Simulation summary

## trigonal AgGeBi in P3m1
PBEsol results
bulk modulus: 68 GPa

## hexagonal InZnHf in P63/mmc
MACE-MPA-0 (machine-learned potential) results
bulk modulus: 95 GPa

## KHI2 in I4/mcm
PBEsol results
bulk modulus: 11 GPa

## cubic RhRuZr2 in Fm-3m
PBEsol results
bulk modulus: 189 GPa

## tetragonal Au4V3Nb in I4/mmm
PBEsol results
remark: doubtful
bulk modulus: 176 GPa

## orthorhombic Co4Ca2B4ON in Cmmm
HSE06 results
bulk modulus: 200 GPa

## TiIr7 in Fm-3m
GFN1-xTB (tight binding) results
bulk modulus: 192 GPa

## monoclinic ordered ScZr0.25Ti0.75In in C2/m
PBEsol results
bulk modulus: 87 GPa

## monoclinic In3Hg3As2PSe3 in Cm
PBEsol results
bulk modulus: 55 GPa

## Ba2RuRhSn2 in P-4m2
HSE06 results
bulk modulus: 35 GPa

## cubic VSi in P213
r2SCAN results
bulk modulus: 190 GPa

## SrCd2TeO6 in R-3
MACE-MPA-0+D3(BJ) (machine-learned potential) results
bulk modulus: 107 GPa

## Ba3MgN2O in P4/mmm
HSE06 results
bulk modulus: 59 GPa

## fluorite-type PtSn2 in Fm-3m
r2SCAN results
bulk modulus: 105 GPa

## trigonal Zn2PdNi2Ca in P-3m1
HSE03 results
bulk modulus: 78 GPa

## monoclinic ordered Ba0.5Sr1.5TeBr2 in Pm
HSE06+D3(BJ) results
bulk modulus: 22 GPa

## tetragonal Ag3ScMgCa in I4/mmm
PET-OMAD-S (machine-learned potential) results
bulk modulus: 56 GPa

## cubic Cu4NiZr in F-43m
PET-OMat-S (machine-learned potential) results
bulk modulus: 140 GPa

## Al4NAs2Sb in I-4
PBEsol results
bulk modulus: 84 GPa

## Sr2Pd3 in Immm
r2SCAN results
bulk modulus: 67 GPa

## hexagonal CuAuCa2P2 in P-6m2
SevenNet-0 (machine-learned potential) results
bulk modulus: 76 GPa

## orthorhombic ordered Hf1.5Ti0.5Ge in Fmm2
HSE06 results
bulk modulus: 141 GPa

## orthorhombic W4TiTa3 in Cmmm
PBEsol results
bulk modulus: 246 GPa

## cubic RhMgSb in F-43m
HSE06 results
bulk modulus: 109 GPa

## BaPbSO6 in P312
PBEsol results
bulk modulus: 95 GPa

## hexagonal ZrSiC2 in P63mc
PBEsol results
bulk modulus: 166 GPa

## orthorhombic Rh2PdNi3Ca6 in Immm
PBEsol results
bulk modulus: 65 GPa

## tetragonal Bi2PbSrCs2 in P-4m2
HSE06 results
bulk modulus: 15 GPa

## tetragonal Al5Cu4Ru in P4/mmm
MACE-MPA-0 (machine-learned potential) results
bulk modulus: 136 GPa

## SbGaTe3 in P21/m
rVV10 results
bulk modulus: 31 GPa

## rhombohedral ordered InP0.5Sb0.5 in R3m
LDA results
bulk modulus: 56 GPa

## rhombohedral AlNaSe2 in R-3m
MACE-MPA-0 (machine-learned potential) results
bulk modulus: 48 GPa